Na3Al(HPO4)(PO4)(OH) (space group C2/m) by r²SCAN → energy above hull 0.0 meV/atom, cohesive energy 4.94 eV/atom, density 2.70 g/cm³
SnNiCu₂O₄ (space group P2/m) by r2SCAN+U → bulk over shear modulus 2.94, longitudinal sound speed 5.84 km/s, transverse sound speed 2.83 km/s, mean sound speed 3.18 km/s, Debye temperature 411 K, minimum lattice thermal conductivity 1.2 W/(m K)
Ga₈Zn (space group I4/mmm) by r²SCAN → volume 17.9 Å³/atom
SnAg₂K₂S₄ (space group P2/c) by r2SCAN+rVV10 → formation energy -0.78 eV/atom